{"compound": "Lu3InS6", "space_group": "R3", "method": "DFT-r2SCAN", "m_h* (harmonic average over directions) [m0]": 0.548}
{"compound": "monoclinic Li₂AlIrO₄", "space_group": "P2/m, #10", "system": "+2% biaxial strain in the (100) plane, other dimensions held", "method": "DFT-r2SCAN", "lowest optical phonon frequency at Γ (imaginary shown as negative) [cm^-1]": 97.08, "direction-averaged optical dielectric constant": 4.186, "static refractive index n(0) averaged over directions": 2.046}
{"compound": "tetragonal AGGS", "space_group": "I4̄, #82", "method": "DFT-r2SCAN", "lowest optical phonon frequency at Γ (imaginary shown as negative) [cm^-1]": 59.02}
{"compound": "cubic Lu₂AgSn", "space_group": "Fm3̄m, #225", "method": "PET-OMat-S (machine-learned potential)", "atomic volume [Å³/atom]": 23.8}